First-principles data

InSc₃O (space group Pm3̄m, No. 221) by mBEEF → computed E_gap 0.00 eV